Task: estimate the r²SCAN result for Ti2Nb3Mo4 in I4/mmm.
Answer: volume 16.4 Å³/atom

Q: What does r²SCAN give for the (1 1 2) facet of Pd8CuAu2 in C2/m?
A: The surface energy is 1.41 J/m2.

Task: estimate the r²SCAN result for lithium metathiogermanate in Cmc21.
Answer: bulk modulus 37 GPa

Task: estimate the r²SCAN result for Zr3GeC2 in P63/mmc.
Answer: energy of the cheapest swap of two unlike atoms 5.16 eV